Hf4GaGe (I422) by PBEsol with spin–orbit coupling → phonon energy below which half of the resistivity at 77 K lies 12 meV
wurtzite lanthanum nitride by r2SCAN (remark: signs depend on the cell's orientation) → Pockels coefficient (r33) -9.11 pm/V, Pockels coefficient (r13) 7.01 pm/V, Pockels coefficient (r51) 2.74 pm/V
GeSbSe (Pnna) by HSE06 → electronic permittivity 9.79, refractive index 3.13, birefringence 0.322, reflectance below the gap 0.266, electronic polarisability 15.8 Å³ per formula unit
MgHg2Te3 (Cc) by r²SCAN+rVV10 → mean phonon frequency (Mg) 227 cm-1, mean phonon frequency (Hg) 58 cm-1, mean phonon frequency (Te) 104 cm-1
HfZr3C4 (Pm-3m) by PBEsol with spin–orbit coupling → resistivity rise at 300 K 0.52 % per K, resistivity at 77 K 0.91 μΩ cm, resistivity of 8nm wire along best of three axes at 300 K 47 μΩ cm, current weighted mean free path at 300 K 23 nm, Drude lifetime at 300 K 31 fs, electronic thermal conductivity by Wiedemann Franz at 300 K 44 W/(m K)
Li8NbO6 (P-1) by r2SCAN → percent change of axes for 1 percent of volume (a) 0.31, percent change of axes for 1 percent of volume (b) 0.34, percent change of axes for 1 percent of volume (c) 0.29
CsIn7S9 (Pmmn) by r²SCAN+rVV10 → rms displacement at 298 K (S, a) 0.105 Å, rms displacement at 298 K (S, b) 0.135 Å, rms displacement at 298 K (S, c) 0.120 Å
Mg4GeSi (P4/mmm), electrons by HSE06 with spin–orbit coupling → Seebeck coefficient at 300 K (doping 1e+18 per cm³) -327 μV/K, Seebeck coefficient at 300 K (doping 1e+19 per cm³) -158 μV/K, Seebeck coefficient at 300 K (doping 1e+20 per cm³) -72 μV/K
BaPdV2O8 (P-3) by r2SCAN → rms displacement at 298 K (Ba, c) 0.090 Å, rms displacement at 298 K (Ba, perpendicular to c) 0.116 Å, rms displacement at 298 K (Pd, c) 0.077 Å, rms displacement at 298 K (Pd, perpendicular to c) 0.065 Å, rms displacement at 298 K (V, c) 0.082 Å, rms displacement at 298 K (V, perpendicular to c) 0.074 Å
Ca3Te2S (P-3m1), holes by HSE06 with spin–orbit coupling → Seebeck coefficient at 600 K (doping 1e+18 per cm³) 484 μV/K, Seebeck coefficient at 600 K (doping 1e+19 per cm³) 290 μV/K, Seebeck coefficient at 600 K (doping 1e+20 per cm³) 124 μV/K, Seebeck coefficient at 600 K (doping 1e+21 per cm³) 46 μV/K
CsScGeS3 (P2_1/m) by r²SCAN+rVV10 → highest phonon frequency 381 cm-1, highest longitudinal phonon frequency at gamma 381 cm-1, mean phonon frequency 183 cm-1, Debye temperature of the mean phonon frequency 351 K, widest phonon gap 0 cm-1, zero point energy 34.0 meV/atom
PdBi (P6_3/mmc) by r2SCAN → plasma energy (a) 7.3 eV, plasma energy (c) 6.6 eV